rev-vdW-DF2 predicts that Br_Si in NiSi$_2$(111) (Si termination, depth 1.4 Å) (Br displaced from the lattice site after relaxation) (remark: metastable, as the impurity lies over 1 eV lower away from the site) has a vertical position of Br above the clean surface's outermost atoms of 0.17 Å, a Br displacement from the ideal lattice site of 1.61 Å, a closest bromine–nickel contact distance of 2.41 Å, a closest bromine–silicon contact distance of 2.61 Å, a partial charge on Br from Bader analysis of -0.40 e and a greatest distance moved by a host atom of 0.59 Å.
rev-vdW-DF2 gives Br in place of one Ru atom 2.1 Å below the Ru(0001) surface a vertical position of Br above the clean surface's outermost atoms of -2.24 Å, a Br displacement from the ideal lattice site of 0.19 Å, a closest bromine–ruthenium contact distance of 2.55 Å, a partial charge on Br from Bader analysis of -0.17 e and a greatest distance moved by a host atom of 0.08 Å.